When cubic CoGa12Sc4 (Im-3m) is calculated with r2SCAN meta-GGA, the 4p-projected electron count per Ga site in the occupied bands is 2.1 and the occupied Ga 4p band centre relative to EF is -3.78 eV. When cubic Be2CoPt (Fm-3m) is calculated with r2SCAN meta-GGA, the 3d-projected electron count per Co site in the occupied bands is 7.8, the occupied Co 3d band centre relative to EF is -1.78 eV, the 5d-projected electron count per Pt site in the occupied bands is 8.8 and the occupied Pt 5d band centre relative to EF is -4.57 eV. We ran r2SCAN+U+rVV10 on monoclinic Cl6CsRb2V (P2_1/m) and found that its 5p-projected electron count per Cs site in the occupied bands is 6.0, its band center ε_5p − E_VBM of occupied Cs states is -7.25 eV, its 4p-projected electron count per Rb site in the occupied bands is 6.0, its band center ε_4p − E_VBM of occupied Rb states is -9.63 eV, its 3d-projected electron count per V site in the occupied bands is 3.4 and its band center ε_3d − E_VBM of occupied V states is -1.78 eV. We ran r2SCAN+rVV10 on triclinic C12H11FO4S (P-1) and found that its 3p-projected electron count per S site in the occupied bands is 2.8, its band center ε_3p − E_VBM of occupied S states is -4.92 eV, its 2p-projected electron count per F site in the occupied bands is 5.3 and its band center ε_2p − E_VBM of occupied F states is -5.76 eV.